* magnesium methanide (space group Fm-3m, #225): r2SCAN high-frequency dielectric constant 7.76, ε0 − ε∞ 7.38, RI 2.78, Δn 0.000, electronic zero-frequency reflectivity R(0) 0.222, electronic polarizability volume 6.59 Å³ per formula unit
* CrWO3 (chromium tungsten oxide) (space group P21/c, #14): HSE06 high-frequency dielectric constant 8.41, RI 2.90, Δn 0.585, electronic zero-frequency reflectivity R(0) 0.237, electronic polarizability volume 9.53 Å³ per formula unit
* CaInAlS4 (calcium indium aluminum sulfide) (space group Cmcm, #63): r2SCAN high-frequency dielectric constant 4.68, ε0 − ε∞ 5.18, RI 2.16, Δn 0.138, electronic zero-frequency reflectivity R(0) 0.135, electronic polarizability volume 22.3 Å³ per formula unit
* CaMgTe2 (space group R-3m): HSE06 high-frequency dielectric constant 6.59, RI 2.57, Δn 0.006, electronic zero-frequency reflectivity R(0) 0.193, electronic polarizability volume 18.0 Å³ per formula unit
* BiCuF5 (bismuth copper fluoride) (space group C2/c, #15): r2SCAN and HSE06 (remark: has imaginary modes) high-frequency dielectric constant 2.62, RI 1.62, Δn 0.104, electronic zero-frequency reflectivity R(0) 0.056, electronic polarizability volume 9.05 Å³ per formula unit, highest LO frequency of the IR-active modes 628 cm⁻¹
* CaZrO3 (space group R3c): r2SCAN high-frequency dielectric constant 4.14, ε0 − ε∞ 17.8, RI 2.03, Δn 0.040, electronic zero-frequency reflectivity R(0) 0.116, electronic polarizability volume 8.08 Å³ per formula unit; vs expt.: CaZrO3 (orthorhombic perovskite, Pnma): refractive index 2.06 (at 589 nm, greatest principal value)
* dirubidium tetrachlorocobaltate (space group Pnma, #62): r2SCAN+U+rVV10 and HSE06 high-frequency dielectric constant 2.57, ε0 − ε∞ 5.30, RI 1.60, Δn 0.023, electronic zero-frequency reflectivity R(0) 0.054, electronic polarizability volume 16.8 Å³ per formula unit
* Mg4Sb2O (space group I4/mmm, #139): HSE06 high-frequency dielectric constant 10.1, RI 3.17, Δn 0.079, electronic zero-frequency reflectivity R(0) 0.271, electronic polarizability volume 24.1 Å³ per formula unit
* Sr4CoMn2O9 (strontium cobalt manganese oxide) (space group P1, #1): HSE06 high-frequency dielectric constant 4.23, RI 2.06, Δn 0.209, electronic zero-frequency reflectivity R(0) 0.119, electronic polarizability volume 25.6 Å³ per formula unit
* LiLa4CoO8 (space group Cmmm): r2SCAN+U and HSE06 high-frequency dielectric constant 4.65, ε0 − ε∞ 31.1, RI 2.16, Δn 0.026, electronic zero-frequency reflectivity R(0) 0.134, electronic polarizability volume 23.9 Å³ per formula unit
* CuCoP2O7 (space group P1, #1): r2SCAN+U and HSE06 high-frequency dielectric constant 3.11, ε0 − ε∞ 7.30, RI 1.76, Δn 0.087, electronic zero-frequency reflectivity R(0) 0.076, electronic polarizability volume 11.9 Å³ per formula unit
* monoclinic potassium hexachlorotellurate(IV): HSE06 high-frequency dielectric constant 3.19, RI 1.79, Δn 0.009, electronic zero-frequency reflectivity R(0) 0.080, electronic polarizability volume 25.8 Å³ per formula unit
* Ga5P3Se3 (space group Pmm2, #25): r2SCAN high-frequency dielectric constant 8.18, ε0 − ε∞ 2.77, RI 2.86, Δn 0.008, electronic zero-frequency reflectivity R(0) 0.232, electronic polarizability volume 41.5 Å³ per formula unit
* RbAlO2 (space group Fd-3m): r2SCAN (remark: has imaginary modes) high-frequency dielectric constant 2.66, RI 1.63, Δn 0.000, electronic zero-frequency reflectivity R(0) 0.058, electronic polarizability volume 5.49 Å³ per formula unit, highest LO frequency of the IR-active modes 995 cm⁻¹
* CuGa2AsTe2 (space group I-4m2, #119): r2SCAN and r2SCAN+rVV10 high-frequency dielectric constant 12.4, ε0 − ε∞ 1.79, RI 3.52, Δn 0.105, electronic zero-frequency reflectivity R(0) 0.310, electronic polarizability volume 28.8 Å³ per formula unit
* BaBe(PO4)F (space group Cc, #9): HSE06 high-frequency dielectric constant 2.65, RI 1.63, Δn 0.002, electronic zero-frequency reflectivity R(0) 0.057, electronic polarizability volume 8.43 Å³ per formula unit; vs expt.: BaBe(PO4)F (babefphite, I41/amd): refractive index 1.632 (at 589 nm, along c)
* zirconium triselenide (space group Cmcm, #63): r2SCAN and r2SCAN+rVV10 high-frequency dielectric constant 9.11, ε0 − ε∞ 3.14, RI 3.02, Δn 0.820, electronic zero-frequency reflectivity R(0) 0.252, electronic polarizability volume 17.0 Å³ per formula unit
* La2Ni2O5 (space group P42/m): r2SCAN+U high-frequency dielectric constant 5.59, ε0 − ε∞ 9.89, RI 2.36, Δn 0.250, electronic zero-frequency reflectivity R(0) 0.165, electronic polarizability volume 17.1 Å³ per formula unit
* Bi2OF4 (space group C2/c, #15): r2SCAN high-frequency dielectric constant 3.80, ε0 − ε∞ 24.1, RI 1.95, Δn 0.065, electronic zero-frequency reflectivity R(0) 0.104, electronic polarizability volume 11.3 Å³ per formula unit
* Zn2SnSe4 (zinc tin selenide) (space group I-42m, #121): r2SCAN and r2SCAN+rVV10 high-frequency dielectric constant 7.13, ε0 − ε∞ 2.84, RI 2.67, Δn 0.040, electronic zero-frequency reflectivity R(0) 0.207, electronic polarizability volume 28.3 Å³ per formula unit
* Ge3(PO4)F3 (space group R3): r2SCAN (remark: has imaginary modes) high-frequency dielectric constant 3.02, RI 1.74, Δn 0.015, electronic zero-frequency reflectivity R(0) 0.073, electronic polarizability volume 17.0 Å³ per formula unit, highest LO frequency of the IR-active modes 1094 cm⁻¹
* Pt2In2O7 (space group Fd-3m): r2SCAN high-frequency dielectric constant 6.79, ε0 − ε∞ 6.32, RI 2.61, Δn 0.000, electronic zero-frequency reflectivity R(0) 0.198, electronic polarizability volume 19.6 Å³ per formula unit
* dipotassium tetrachloroplatinate (space group P4/mmm, #123): r2SCAN and r2SCAN+rVV10 high-frequency dielectric constant 2.74, ε0 − ε∞ 1.91, RI 1.66, Δn 0.116, electronic zero-frequency reflectivity R(0) 0.061, electronic polarizability volume 17.2 Å³ per formula unit; vs expt.: refractive index 1.553 (at 589 nm, along c)
* CsK2Yb(PO4)2 (space group P-3m1): r2SCAN and HSE06 high-frequency dielectric constant 2.64, ε0 − ε∞ 5.76, RI 1.63, Δn 0.020, electronic zero-frequency reflectivity R(0) 0.057, electronic polarizability volume 18.4 Å³ per formula unit
* Ba4Sb2O9 (space group P63/m, #176): r2SCAN high-frequency dielectric constant 3.50, ε0 − ε∞ 11.5, RI 1.87, Δn 0.045, electronic zero-frequency reflectivity R(0) 0.092, electronic polarizability volume 28.8 Å³ per formula unit
* Na4FeO3 (sodium iron oxide) (space group Cc, #9): HSE06 high-frequency dielectric constant 2.98, RI 1.73, Δn 0.084, electronic zero-frequency reflectivity R(0) 0.071, electronic polarizability volume 11.2 Å³ per formula unit
* Cd5SeS4 (space group R3m, #160): r2SCAN and r2SCAN+rVV10 high-frequency dielectric constant 5.70, ε0 − ε∞ 3.43, RI 2.39, Δn 0.007, electronic zero-frequency reflectivity R(0) 0.168, electronic polarizability volume 37.4 Å³ per formula unit
* Sr2CaIrO6 (space group I4/m): HSE06 high-frequency dielectric constant 4.84, RI 2.20, Δn 0.009, electronic zero-frequency reflectivity R(0) 0.140, electronic polarizability volume 18.4 Å³ per formula unit
* PbGa2O4 (space group Ama2): r2SCAN high-frequency dielectric constant 3.86, ε0 − ε∞ 14.4, RI 1.96, Δn 0.038, electronic zero-frequency reflectivity R(0) 0.106, electronic polarizability volume 12.4 Å³ per formula unit
* Mn3B7O13Cl (space group F-43c, #219): HSE06 high-frequency dielectric constant 3.06, RI 1.75, Δn 0.000, electronic zero-frequency reflectivity R(0) 0.074, electronic polarizability volume 22.3 Å³ per formula unit; vs expt.: Mn3B7O13Cl (chambersite, Pca21): size of the birefringence 0.012 (single crystal, at 589 nm); Mn3B7O13Cl (chambersite, orthorhombic, Pca21): refractive index 1.737 (at 589 nm)
* ZnInGaSeS3 (space group P1, #1): HSE06 high-frequency dielectric constant 5.47, RI 2.34, Δn 0.029, electronic zero-frequency reflectivity R(0) 0.161, electronic polarizability volume 23.6 Å³ per formula unit
* dipotassium dodecahydrododecaborate (space group Fm-3, #202): r2SCAN high-frequency dielectric constant 2.56, ε0 − ε∞ 1.80, RI 1.60, Δn 0.000, electronic zero-frequency reflectivity R(0) 0.053, electronic polarizability volume 24.0 Å³ per formula unit